Q: What does hybrid DFT (HSE06) give for C on O's site next to Ti on Zr's site in monoclinic ZrO2 (P21/c) (charge -1, spin 1/2, on the O site with 4 Zr at a mean 2.21 Å, about C1 symmetry, nucleus: O with 3 Zr at 2.10 to 2.23 Å and 1 Ti at 2.42 Å, 2.66 Å from the atom with the most spin) (remark: this charge is never the stable one)?
A: The principal component of A(¹⁷O) with the smallest absolute value is -10.5 MHz, the ¹⁷O principal hyperfine coupling constant (middle by magnitude) is -10.7 MHz, the ¹⁷O HFC principal value Aii (greatest in magnitude) is -22.2 MHz and the core spin-polarisation contribution to A_iso(¹⁷O) is 2.85 MHz.

Task: estimate the r²SCAN + Kubo-Greenwood on PBEsol geometries result for iridium atoms randomly occupying copper lattice sites in copper (Fm-3m, No. 225) (concentration of 12.0 per 100 host sites, no thermal vibrations, isotropic average).
Answer: residual (zero-temperature) resistivity 68.3 μΩ cm and concentration-normalised residual resistivity of the defects 5.7 μΩ cm per % of sites

Q: What does r²SCAN+rVV10 give for the band of the twist of SiH2 bonded to two Si (mixed with the rock of SiH3 bonded to Si; one mode per cell) at the reacting site after the step Si2H6(g) → Si2H5* + H* (at two neighbouring top atoms (bare Si and bare Si)) on otherwise H-covered Si(111) (1.2 nm² cell) (remark: the product may have lower forms)?
A: The ν̃_harm is 690 cm⁻¹ and the harmonic vibrational frequency upon H-to-D isotopic substitution is 504 cm⁻¹.

Task: estimate the hybrid DFT (HSE06) result for an Au substitutional on Zn in ordered Mg0.5Zn0.5Se (P-4m2, No. 115) (ordered alloy) (remark: spin-orbit coupling matters here, and is left out; less sure for a partly filled d or f shell; the host's gap may be too narrow).
Answer: ε(0/1+) − Ev 0.29 eV, Ec − ε(0/1+) 2.65 eV, ε(1−/0) − Ev 1.03 eV and Ec − ε(1−/0) 1.91 eV

Task: estimate the HSE06 on r²SCAN geometries result for an O atom (bonded to 2 In, 1 Ga and 1 Zn at 1.92 to 2.22 Å) in a-In–Ga–Zn–O with cation ratio In:Ga:Zn = 3:1:1 (pristine, quenched model 8) (remark: such values missed their lab check; a learned potential made the glass).
Answer: ¹⁷O quadrupolar coupling constant C_Q 3.21 MHz

Q: What does RPBE//rev-vdW-DF2 give for CO adsorbed on Si-terminated tetragonal MoSi2(112) precovered with 9.7 CO per nm² (1.24 nm² cell) (remark: the same calculation in rev-vdW-DF2 missed its lab check on clean surfaces; the surface itself rearranges; the layer rearranges into a lower form than its reference; the layer has a lower arrangement that the search missed; may include a further rebuilding of the surface)?
A: The adsorption energy (negative values indicate binding) is 1.23 eV and the shift in adsorption energy vs. the clean surface (positive if weaker) is 1.54 eV.

Q: What does optB88-vdW on rev-vdW-DF2 geometries give for an ordered monolayer of the aminosilane C10H12F5NSi (O-H* + R-SiMe2(NMe2) → O-SiMe2R* + HNMe2, R = pentafluorophenyl) on (0001)-oriented β-Si3N4 functionalized with OH (6.0 nm⁻²) and NH (6.0 nm⁻²) (2 × 10¹⁴ molecules/cm², 1 per cell) (remark: not checked against measurements; the uncoated surface has a lower, rebuilt form)?
A: The monolayer formation energy per molecule from the uncoated substrate and the vapor (negative values favorable) is -1.42 eV.

Task: estimate the RPBE//rev-vdW-DF2 result for the reaction Ru(hfac)2(CO)2* → Ru(CF3C(O)CC(CF3)O)(hfac)(CO)2* + H* on Ru(0001) precovered with 23.9 B per nm² (1.59 nm² cell, hfac: hexafluoroacetylacetonate) (remark: the barrier may be too high, as the path starts above the reactants' lowest state; the search may have missed a lower arrangement of the layer).
Answer: TS energy vs. gas-phase reactant 2.33 eV

Task: estimate the transition-state theory on RPBE result for a single Sn adatom at a close-packed step of Ni(100) (remark: the same calculation in r2SCAN+rVV10 missed its lab check on barriers; the prefactor is assumed, and may be tenfold off).
Answer: interlayer mass-transport rate per path, exchange mechanism, downward, at 25 °C 0.014 s⁻¹, interlayer mass-transport rate per path, exchange mechanism, downward, at 100 °C 9.8 s⁻¹, interlayer mass-transport rate per path, exchange mechanism, downward, at 250 °C 17000 s⁻¹ and interlayer mass-transport rate per path, exchange mechanism, downward, at 400 °C 1.1e+06 s⁻¹

Q: What does HSE06 ΔSCF on r²SCAN geometries give for an O atom (of a hydroxyl; neighbours Ga at 1.89 Å (which has 3 O), In at 2.22 Å (6 O); H at 0.983 Å; 0.98 Å from the defect) at an O vacancy holding two H (charge +2; as one H on metal and a hydroxyl; the missing O was bonded to 3 Ga; nearest metals Ga at 1.5 Å, Zn at 2.9 Å, Ga at 3.0 Å, Ga at 3.0 Å and Ga at 3.0 Å) in a-In–Ga–Zn–O with cation ratio In:Ga:Zn = 1:4:1 (remark: a learned potential made the glass; includes a lasting rearrangement of the glass; without the cell's charged background, about 0.2 eV higher per unit of positive charge)?
A: The ΔBE(O 1s) relative to the O mean in the defect-free film is 0.90 eV.

Task: estimate the r²SCAN-D4/SMD//B3LYP-D4 result for the aqueous cleavage of the Ga-N bond of GaF2(H2O)-NHGa(OH)2(H2O) (a cluster model of GaN) by H2O2 (keeping its O-O bond) (3 additional explicit waters, etchant concentration 1 mol/L, via initial coordination of the entering group to the metal) (remark: this method missed its lab check; the metal has fewer neighbors than in many solids, so may react far more easily than its film; the metal may hold too few waters; ωB97M-V's barriers on metals are below measured ones; forms with a further bridge, which can be much lower, were left out).
Answer: activation free energy at 25 °C (largest rise from the reactants or any earlier minimum) 74.7 kJ mol⁻¹ and log10 of the Eyring rate constant per bond (s⁻¹) at 25 °C and 1 M etchant -0.3

Q: What does DFT (r2SCAN) give for an O atom (bonded to 3 Ga; 2.38 Å from the defect) at an O vacancy (charge +2; the missing O was bonded to 3 Ga; nearest metals Ga at 1.9 Å, Ga at 2.6 Å, Ga at 2.8 Å, Ga at 3.0 Å and Ga at 3.0 Å) in amorphous gallium zinc oxide with an atomic Ga:Zn ratio of 5:1 (remark: not checked against measurements; a learned potential made the glass; includes a lasting rearrangement of the glass; without the cell's charged background, about 0.2 eV higher per unit of positive charge; with the core hole its sign may differ)?
A: The initial-state ΔBE(O 1s) vs. the O mean in the defect-free film is 0.03 eV and the ΔEB(O 1s, initial state) with respect to the same site in the defect-free cell is 0.52 eV.

Task: estimate the HSE06-D3(BJ)//r²SCAN+rVV10 result for the etch step (*As)2(*AsF)GaF → the surface without it + GaF(g) (GaF leaving; once the site has reacted with 1 F2) on clean GaAs(110) surface (simulation cell of 1.35 nm²) (remark: not checked against measurements; a spin crossing wasn't calculated; it's only for a move to another site; the saddle may be that of another motion).
Answer: max(E_later − E_earlier) over all pairs of states on the reaction pathway, desorption included 2.71 eV

Task: estimate the PBEsol ΔSCF on r²SCAN+rVV10 geometries result for a C atom (in a molecule with no bond to the surface; bonded to 3 H and C; one of 2 alike) of intact adsorbed SiHMe(OEt)2 on low-cristobalite SiO2 (101) facet terminated by single silanols at 4.9/nm² (adsorbate coverage of 0.61 per nm²) (remark: its lab check passed, but had no case like this).
Answer: binding energy Eb of the carbon 1s level with respect to the vacuum level of the surface without adsorbates (calibrated to one measured line) 290.52 eV

Q: What does LAK on r²SCAN geometries give for an O atom (of a hydroxyl; neighbours In at 2.11 Å (which has 5 O), In at 2.18 Å (5 O), In at 2.27 Å (6 O); H at 0.995 Å; 0.99 Å from the defect) at interstitial H (charge -1; as a hydroxyl; nearest metals Ga at 2.3 Å, Ga at 2.6 Å, In at 2.6 Å, Ga at 2.7 Å and In at 2.7 Å) in amorphous indium gallium oxide with an atomic In:Ga ratio of 1:1 (remark: such values missed their lab check; a learned potential made the glass; metals trap two of the electrons, and in HSE06 such forms are almost never as stable as charge +1; includes a lasting rearrangement of the glass)?
A: The ¹⁷O quadrupolar coupling constant C_Q is -4.15 MHz and the quadrupolar asymmetry is 0.71.

Task: estimate the DFT (r2SCAN) result for one additional H atom incorporated in an amorphous Ru37Ta37N26 matrix (in one cell, at the most stable site, with nearby atoms Ru 1.68, Ta 2.01, Ta 2.10 Å away, without zero-point energy) (remark: not checked against measurements; a learned potential made the glass).
Answer: ΔE_sol per atom from H2(g) at the lowest-energy site -0.33 eV

Q: What does DFT (r2SCAN) give for an O atom (bonded to 4 Zn; 3.23 Å from the defect) at an O vacancy (charge +2; the missing O was bonded to 2 In and 2 Zn; nearest metals In at 2.4 Å, In at 2.5 Å, Zn at 2.6 Å, Zn at 2.6 Å and Zn at 3.4 Å) in amorphous indium zinc oxide with an atomic In:Zn ratio of 1:5 (remark: such values missed their lab check; a learned potential made the glass)?
A: The ¹⁷O quadrupolar coupling constant C_Q is 2.39 MHz and the quadrupolar asymmetry is 0.23.

Q: What does DFT (r2SCAN) give for a Ga atom (with a share of the trapped electrons; neighbours O at 1.89, 2.03, 2.04 and 2.10 Å; nearest metal Ga at 2.42 Å; 3.63 Å from the defect) at an O vacancy holding one H (charge -1; as H on metal; the missing O was bonded to 3 Ga; nearest metals Ga at 1.9 Å, Ga at 2.0 Å, Ga at 2.2 Å, Ga at 3.0 Å and Ga at 3.2 Å) in Ga2O3 in the amorphous phase (remark: not checked against measurements; a learned potential made the glass; metals trap two of the electrons; without the cell's charged background, about 0.2 eV higher per unit of positive charge; with the core hole its sign may differ)?
A: The initial-state ΔBE(Ga 1s) vs. the Ga mean in the defect-free film is -0.56 eV and the ΔEB(Ga 1s, initial state) with respect to the same site in the defect-free cell is -0.52 eV.

Q: What does DFT (r2SCAN) give for a Ga atom (bonded to 5 O; 2.84 Å from the defect) at an O vacancy holding one H (charge +1; as H on metal; the missing O was bonded to 2 Ga and 1 Zn; nearest metals Ga at 1.8 Å, Zn at 1.9 Å, Ga at 2.8 Å, Ga at 3.2 Å and In at 3.5 Å) in a-In–Ga–Zn–O with cation ratio In:Ga:Zn = 10:1:1 (remark: such values missed their lab check; a learned potential made the glass)?
A: The ⁷¹Ga QCC (C_Q) is 23.5 MHz and the quadrupolar asymmetry is 0.20.

Q: What does r²SCAN on HSE06 geometries give for an O substitutional on N paired with a S substitutional on N in cubic boron nitride (charge +1, spin 1/2, about Cs symmetry, nucleus: B with 3 N at 1.53 to 1.54 Å and 1 S at 1.78 Å, 2.66 Å from the atom with the most spin) (remark: this charge is never the stable one)?
A: The e²qQ/h for ¹¹B is 0.79 MHz and the net spin within the atom's Voronoi cell is 0.038 electrons.

Q: What does PBEsol on HSE06 geometries give for a Hg substitutional on Ga in gallium nitride (charge +1, spin 1, about Cs symmetry, nucleus: N with 3 Ga at 1.95 to 1.96 Å and 1 Hg at 2.29 Å, with the most spin, mean of 2 alike)?
A: The ¹⁴N isotropic hyperfine coupling constant is 5.37 MHz, the axial part b of the ¹⁴N hyperfine interaction (A∥ = a_iso + 2b) is 6.94 MHz, the ¹⁴N NQCC is 1.93 MHz and the net spin within the atom's Voronoi cell is 0.324 electrons.

Q: What does DFT (r2SCAN) give for Cl at an interstitial site in zirconium disilicide (Cmcm, No. 63) (ground-state site, kick-out geometry with Cl on the Si site, Cl neighbors: 2 Zr and 7 Si, matrix Si shifted off-lattice, Cl source gas: Cl2) (remark: not checked against measurements)?
A: The heat of solution without zero-point correction is 3.82 eV and the zero-point-corrected energy of solution ΔE_sol is 3.84 eV.

Task: estimate the DFT-PBEsol result for SrTiO3 (perovskite, 8 f.u. cell, 4 Ca in place of Sr, 4 Hf in place of Ti) (single stress-free SQS cell, P1, axes apc ≤ bpc ≤ cpc) (remark: the same calculation in r2SCAN+rVV10 missed its lab check; the perovskite cell's tilts and polarity may come from its cation order; the cell is polar, so this may be a frozen ferroelectric's response; omits the quantum motion that keeps real SrTiO3 non-polar).
Answer: soft TO mode frequency for E ∥ a 114 cm⁻¹, soft-mode wavenumber along b 61 cm⁻¹, soft phonon frequency for polarization along c 157 cm⁻¹, soft-mode fraction of the ionic dielectric tensor component ε_ion,aa 0.11, soft-mode share of the b-axis lattice permittivity 0.15 and proportion of the ionic dielectric response along c arising from the soft phonon 0.07

Q: What does rev-vdW-DF2 on r²SCAN+rVV10 geometries give for the reaction La-O + H2 → La-H + H-O of one molecule with one La-O bond in amorphous LaAlO3 (at one 2.22 Å bond picked for a low product, with the attacked La bonded to 6 O, and the leaving O to 3 La at angles of 118° and 127° to the bond) (remark: not checked against measurements; a learned potential made the glass; the search is unsure in glasses with a metal)?
A: The energy of the molecular precursor state relative to the gas-phase molecule plus the empty glass is 0.13 eV.